Formula & Symmetry & Case & Theory & Remark & Result & experiment \\
\hline
CaBe$_2$P$_2$ (10$\bar{1}$1) surface & P$\bar{3}$m1 & film thickness 8.7 Å & HSE06 & - & calculated E$_g$ (direct) 1.859 eV & - \\
YScN$_2$ (110) surface & I4$_1$/amd & film thickness 16.6 Å & HSE06 & - & calculated E$_g$ (direct) 1.567 eV & - \\
MgCdSSe & Pmc21 & (010) surface, 7.2 Å film & HISS & - & calculated E$_g$ (direct) 3.362 eV & - \\
In$_3$Ga$_2$As$_2$Sb$_3$ (100) surface & I$\bar{4}$m2 & film thickness 4.4 Å & HSE06 & - & calculated E$_g$ (direct) 1.009 eV & - \\
KZnP & P6$_3$/mmc & - & PBEsol & - & calculated E$_g$ (direct) 0.945 eV & - \\
In$_6$TeS$_3$Se$_2$ & Cm & - & r²SCAN+D3(BJ) & - & calculated E$_g$ (direct) 0.973 eV & - \\
scandium(III) telluride (010) surface & P2$_1$/m & film thickness 6.1 Å & HSE06 & - & calculated E$_g$ (direct) 1.493 eV & - \\
Ge$_4$Se$_3$Te & P2$_1$/m & 2D sheet, number of layers: 1 & HSE12s & - & calculated E$_g$ (direct) 1.565 eV & - \\
Sc$_4$BBr$_3$Cl$_2$ (010) surface & C2/m & film thickness 3.6 Å & HSE06 & - & calculated E$_g$ (direct) 1.014 eV & - \\
PbSnTe$_2$ & Amm2 & 2D sheet, number of layers: 1 & r²SCAN+rVV10 & - & calculated E$_g$ (direct) 1.109 eV & - \\
InGaP$_2$ & Cm & - & HISS & doubtful: the result may owe much to the strain of another method's geometry & calculated E$_g$ (direct) 2.262 eV & Ga0.5In0.5P (alloy, F-43m): band gap 1.85 eV (direct) \\
CaNiO$_3$ & R$\bar{3}$c & - & HSE06 & - & calculated E$_g$ (direct) 0.585 eV & - \\
In5PAs2Sb2 & Imm2 & (100) surface, 4.4 Å film & PBEsol & - & calculated E$_g$ (direct) 1.426 eV & - \\
InGa$_2$Sb$_3$ (010) surface & Cmc2$_1$ & film thickness 11.4 Å & HSE06 & - & calculated E$_g$ (direct) 1.074 eV & - \\
Mg$_2$SSe (010) surface & Pmmn & film thickness 5.3 Å & HSE06 & - & calculated E$_g$ (direct) 3.469 eV & - \\
Hg2STe & I-42d & (110) surface, 6.6 Å film & mBEEF & - & calculated E$_g$ (direct) 0.993 eV & - \\
TlCO₂H & - & (001) surface slab, t ≈ 9 Å, outermost O atoms replaced with S & HISS & - & calculated E$_g$ (direct) 3.546 eV & - \\
tin monosulfide (001) surface & P2$_1$2$_1$2$_1$ & film thickness 13.9 Å & HSE06 & - & calculated E$_g$ (direct) 1.634 eV & bulk SnS (orthorhombic, Pnma): smallest direct gap 1.3 eV (approximate) \\
Sb$_2$STe$_2$ & R$\bar{3}$m & 2D sheet, number of layers: 1 & HSE06+D3 & - & calculated E$_g$ (direct) 1.346 eV; directionally averaged hole effective mass (harmonic mean) 0.243 m0 & - \\
CsRbSb2S4 & C2 & - & PBEsol & - & calculated E$_g$ (direct) 1.754 eV & - \\
β-platinum dioxide (110) surface & - & film thickness 6.4 Å & HSE12 & - & calculated E$_g$ (direct) 1.066 eV & - \\
KP & P212121 & (100) surface, 9.0 Å film & HISS & - & calculated E$_g$ (direct) 0.425 eV & - \\
arsenic(III) oxide & P2$_1$ & 2D sheet, thickness of 2 layers & r²SCAN+D3(BJ) & - & calculated E$_g$ (direct) 4.211 eV & bulk As2O3 (monoclinic, P21/c): band gap 4.0 eV \\
Sn3O4 & Pbam & - & r2SCAN & - & calculated E$_g$ (direct) 1.409 eV & - \\
SnGe (0001) surface & P6$_3$/mmc & 21.2 Å film with H-terminated surfaces & r2SCAN & doubtful: the gap is so narrow that the bands may be crossed or inverted & calculated E$_g$ (direct) 0.057 eV & - \\
K2CdSnS4 & C2 & (100) surface, 10.6 Å film & HSE06 & - & calculated E$_g$ (direct) 2.932 eV & - \\
La$_2$NSeF (110) surface & C2/m & film thickness 3.8 Å & PBEsol & doubtful: the cells may differ in a second way, such as a distortion that only some of them made, so their differences needn't come from the stated change & calculated E$_g$ (direct) 1.782 eV & - \\
Ag$_2$HfCl$_6$ & P$\bar{3}$1m & 2D sheet, thickness of 3 layers & optB88-vdW & - & calculated E$_g$ (direct) 2.701 eV & - \\
Mg2CdZn2Se5 & I-4m2 & (100) surface, 8.2 Å film & HSE06 & - & calculated E$_g$ (direct) 2.809 eV & - \\
Pt$_3$SeS$_5$ & Cm & 2D sheet, number of layers: 1 & HSE06+D3 & - & calculated E$_g$ (direct) 2.561 eV; directionally averaged hole effective mass (harmonic mean) 2.188 m0 & - \\
InGa5Te3Se3 & Cm & - & LDA & - & calculated E$_g$ (direct) 0.761 eV & - \\
CdZn$_2$Se$_3$ & P31m & - & HSE06 & - & calculated E$_g$ (direct) 1.942 eV & - \\